Simulation summary

reaction Ru(CH3C(CH2)CHC(CH2)CH2)(EtCp)* → Ru(EtCp)* + CH3C(CH2)CHC(CH2)CH2* on Ru(10-15) by harmonic transition-state theory on r2SCAN+rVV10//rev-vdW-DF2 (remark: the same calculation in rev-vdW-DF2 missed its lab check on barriers) -> decadic logarithm of the forward rate coefficient in s⁻¹ at 200 °C 11.3, decadic logarithm of the forward rate coefficient in s⁻¹ at 300 °C 11.6, decadic logarithm of the forward rate coefficient in s⁻¹ at 400 °C 11.8, log10(k_rev/s⁻¹) at 300 °C, per site at unit coverages -1.0